Within HSE06-D3(BJ)//r2SCAN+rVV10, the reaction Al-O-H* + AlMe3 → Al-O-AlMe2* + CH4 (next cycle's ligand exchange; following O-H* + AlMe3 → O-AlMe2* + CH4 and then O-AlMe2* + H2O → O-AlMe(OH)* + CH4 and then O-AlMe(OH)* + H2O → O-Al(OH)2* + CH4; the grafted Al is bonded to one O and one OH of the surface) on low-cristobalite SiO2(101) carrying 4.9 single (Q³) SiOH groups per 100 Å² (1.63 nm² cell) (remark: the reference surface relaxed to a lower form; the starting fragment isn't quite the equation's) is found to have a calculated thin-slab band gap including surface states before the reaction of 7.18 eV, a highest occupied orbital energy E_HOMO of the unreacted slab (vacuum level at zero) of -8.50 eV, a pre-reaction slab LUMO (vs. vacuum) of -1.32 eV, a calculated energy gap of the thin slab including surface states at the reaction's saddle point of 5.74 eV, a calculated band gap of the thin slab after the reaction step (surface states included, any gas-phase product removed) of 6.36 eV and a highest occupied level of the slab relative to the vacuum level after the reaction and removal of any gaseous product of -7.51 eV.

The reaction N-H* + Ti(NMe2)4 → N-Ti(NMe2)3* + HNMe2 (first ligand exchange) on GaN (10-10) facet with one Ga–NH2 bond per top Ga and one N–H bond per top N (0.99 nm² cell) was studied in r2SCAN+rVV10, where its calculated thin-slab band gap including surface states before the reaction equals 2.56 eV, its calculated energy gap of the thin slab including surface states at the reaction's saddle point equals 2.21 eV and its calculated band gap of the thin slab after the reaction step (surface states included, any gas-phase product removed) equals 2.19 eV.

The etch step (*Si)2(*SiBr)SiBr + NH3(g) → (*Si)2(*SiBr)Si(NH2) + HBr(g) (NH3 replacing Br) on Br-terminated Si(100)-(2×1) (one Br per dimer atom) (1.18 nm² cell) was studied in r2SCAN+rVV10 (remark: its k-points omit Γ, so the gap may be too wide), where its calculated band gap of the thin slab before the reaction step, including surface states equals 1.48 eV and its calculated band gap Eg of the thin slab after reaction (surface states included, any gas-phase product removed) equals 1.50 eV.

Within HSE06-D3(BJ)//r2SCAN+rVV10, the etch step (*Si)GeF3 + *Ge-F → *Si + *Ge + GeF4(g) (GeF4 leaving, with a neighbour's F; once the site has reacted with 2 F2) on (2×1)-reconstructed Si0.5Ge0.5(100) surface with each dimer atom terminated by one fluorine atom (at the Ge that starts bonded to F at 1.70, F at 1.76, F at 1.76, F at 2.27 and Si at 2.37 Å, whose 2.37 Å bond breaks, 1.22 nm² cell) (remark: its k-points omit Γ, so the gap may be too wide; one random arrangement of the alloy; the saddle covers only a later part of the step) is found to have a calculated E_gap (thin slab, incl. surface states, TS) of 1.13 eV.

The reaction InMe3 → InMe2* + Me* (dissociative adsorption) on clean monoclinic ZrO2 (-111) surface (1.33 nm² cell) was studied in HSE06-D3(BJ)//r2SCAN+rVV10, where its calculated thin-slab band gap including surface states before the reaction equals 5.25 eV, its highest occupied orbital energy E_HOMO of the unreacted slab (vacuum level at zero) equals -7.57 eV, its pre-reaction slab LUMO (vs. vacuum) equals -2.32 eV and its calculated E_gap (thin slab, incl. surface states, products adsorbed) equals 3.77 eV.

The etch step (*N)3SiF + HF(g) + HF(g) → (*N)2SiF2 + *NH + HF(g) (HF breaking the Si-N back bond, with a second HF as the proton's relay) on amorphous Si3N4 surface terminated with 4.3 NH2 and 4.3 NH per nm² (at the Si that starts bonded to F at 1.60, N at 1.73, N at 1.76 and N at 1.78 Å, whose 1.78 Å bond breaks, 1.16 nm² cell) was studied in HSE06-D3(BJ)//r2SCAN+rVV10 (remark: one patch of a glass that a learned potential made; one site of one small amorphous model; the surface is metastable, as it has a lower form), where its calculated band gap of the thin slab before the reaction step, including surface states equals 4.57 eV, its slab valence band maximum (VBM) including surface states, relative to vacuum, before reaction equals -5.57 eV and its E_LUMO (slab, before reaction, vs. vacuum) equals -1.00 eV.

The etch step (*N)(*O)2Si(OH) + H2O(g) + H2O(g) → (*N)(*O)Si(OH)2 + *OH + H2O(g) (H2O breaking the Si-O back bond, with a second H2O as the proton's relay) on a-Si2N2O (1.7 NH2 nm⁻², 3.4 OH nm⁻², 3.4 NH nm⁻²) (at the Si that starts bonded to O at 1.62, O at 1.63, O at 1.63 and N at 1.71 Å, whose 1.63 Å bond breaks, 1.18 nm² cell) was studied in HSE06-D3(BJ)//r2SCAN+rVV10 (remark: its edge-sharing tetrahedra may be unusually reactive; one patch of a glass that a learned potential made; one site of one small amorphous model; the surface is metastable, as it has a lower form), where its calculated band gap Eg of the thin slab after reaction (surface states included, any gas-phase product removed) equals 5.11 eV, its highest occupied energy level of the slab relative to vacuum after the reaction step and removal of any gaseous product equals -6.14 eV and its lowest unoccupied orbital energy ε_LUMO of the slab relative to E_vac (post-step, any volatile product removed) equals -1.03 eV.

The etch step *Al + *NH + HF(g) + HF(g) → *Al-F + *NH-H + HF(g) (HF splitting its H-F bond over Al and NH, with a second HF as the proton's relay) on (10-10)-oriented AlN with one Al–NH2 bond per surface Al and one N–H bond per surface N (0.93 nm² cell) was studied in HSE06-D3(BJ)//r2SCAN+rVV10, where its calculated band gap of the thin slab before the reaction step, including surface states equals 4.91 eV, its slab valence band maximum (VBM) including surface states, relative to vacuum, before reaction equals -5.93 eV and its E_LUMO (slab, before reaction, vs. vacuum) equals -1.01 eV.

Within r2SCAN+rVV10, the reaction O-H* + In(acac)3 → O-In(acac)2* + Hacac (first ligand exchange) on (0001) surface of α-Al2O3, hydroxylated with 15.3 bridging OH per nm² (1.37 nm² cell) is found to have a calculated thin-slab band gap including surface states before the reaction of 4.96 eV and a calculated band gap of the thin slab after the reaction step (surface states included, any gas-phase product removed) of 3.27 eV.

The etch step CH2F2(g) → CH2F (on 1 Sb) + F (on 1 Ga) (CH2F2 breaking its C-F bond) on bare GaSb(110) (1.58 nm² cell) was studied in HSE06-D3(BJ)//r2SCAN+rVV10 (remark: its k-points omit Γ, so the gap may be too wide), where its calculated band gap of the thin slab before the reaction step, including surface states equals 1.67 eV, its slab valence band maximum (VBM) including surface states, relative to vacuum, before reaction equals -5.24 eV, its E_LUMO (slab, before reaction, vs. vacuum) equals -3.57 eV, its calculated E_gap (thin slab, incl. surface states, TS) equals 1.64 eV and its calculated electronic gap of the thin slab model with surface-bound products, counting surface states equals 1.61 eV.

Within HSE06-D3(BJ)//r2SCAN+rVV10, the etch step (*Ge)2(*GeF)GeF + H2O(g) + H2O(g) → (*Ge)2(*GeF)Ge(OH) + HF(g) + H2O(g) (H2O replacing F, with a second H2O as the proton's relay) on F-terminated Ge(100)-(2×1) (one F per dimer atom) (1.28 nm² cell) (remark: its k-points omit Γ, so the gap may be too wide) is found to have a calculated band gap of the thin slab before the reaction step, including surface states of 1.75 eV, a slab valence band maximum (VBM) including surface states, relative to vacuum, before reaction of -7.59 eV, an E_LUMO (slab, before reaction, vs. vacuum) of -5.84 eV, a calculated band gap Eg of the thin slab after reaction (surface states included, any gas-phase product removed) of 1.74 eV, a highest occupied energy level of the slab relative to vacuum after the reaction step and removal of any gaseous product of -7.20 eV and a lowest unoccupied orbital energy ε_LUMO of the slab relative to E_vac (post-step, any volatile product removed) of -5.46 eV.

A neutral Ga atom on Si's site in Si(110):H (1.25 nm² cell) was studied in HSE06-D3(BJ)//r2SCAN+rVV10 (remark: its k-points omit Γ, so the gap may be too wide), where its calculated gap of the thin slab with its surface states (with Ga in the top atomic layer, without that site's H) equals 1.86 eV, its highest occupied level of the slab (with Ga in the top atomic layer, without that site's H, relative to vacuum) equals -5.16 eV and its lowest unoccupied level of the slab (with Ga in the top atomic layer, without that site's H, relative to vacuum) equals -3.30 eV.